DFT results

Crystal & Symmetry & Case & Functional & Remark & Result & experiment \\
\hline
Cd₂P₂O₇ & C2/m & - & DFT-PBE & - & min. optical phonon freq. at Γ (imag. as negative) 65.71 1/cm & - \\
CsCl-type AuCs & - & +1.2% uniaxial strain along [001] & PBE+D4 & without LO-TO splitting & ω_max(Γ) 56 1/cm & - \\
AlCoMnNb & F-43m & -0.5% biaxial strain in the (001) plane & DFT-r2SCAN & without LO-TO splitting & ω_max(Γ) 347 1/cm & - \\
Al₄P₂AsSb & Cm & on the lattice of Ga4P2AsSb & DFT-r2SCAN & - & calculated band gap 1.05 eV & - \\
rutile (TiO₂) & - & +1.5% biaxial strain in the (001) plane & DFT-r2SCAN & - & energy difference ΔE with respect to the unstrained lattice 5.001 meV per atom; avg. in-plane stress (+ = tension) 5.438 GPa & - \\
GaSe & - & sheet, +1% uniaxial strain along a shortest lattice vector & DFT (LDA) & - & min. optical phonon freq. at Γ (imag. as negative) 54.11 1/cm & - \\
4H-SnSe₂ & - & - & PBE+D3(BJ) & - & crystal density 6.003 g/cm³; average nearest-neighbour interatomic distance 2.732 angstrom; length of lattice vector a 3.839 angstrom; c 11.99 angstrom; average Se-site bond length (3 nearest neighbors) 2.733 angstrom & SnSe2 (trigonal, P-3m1): density 6.01 g/cm³ \\
zinc-blende AlP & F-43m & - & DFT-r2SCAN & - & bulk modulus B0 91 GPa & bulk modulus 95 GPa \\